DFT results

| Compound | Symmetry | Case | Theory | Remark | Direct multiphonon capture cross-section at 300 K (electron capture at charge +1) [cm²] | Direct multiphonon capture cross-section at 150 K (electron capture at charge +1) [cm²] | Direct multiphonon capture cross-section at 450 K (electron capture at charge +1) [cm²] | Direct multiphonon capture coefficient at 300 K (electron capture at charge +1) [cm³/s] | Activation energy of the capture cross-section near 300 K (electron capture at charge +1) [eV] |
|---|---|---|---|---|---|---|---|---|---|
| monoclinic HfO2 | P21/c | Tc on Hf's site, net spin 2 μB at charge +1 and 3 μB at charge 0 | HSE06 + one-dimensional multiphonon theory | from an extrapolated curve; other routes probably dominate; depends on where the coupling is taken; such values missed their lab check badly, and real capture can be far faster | 1.3e-23 | 1.4e-24 | 1.6e-22 | 1.2e-16 | 0.14 |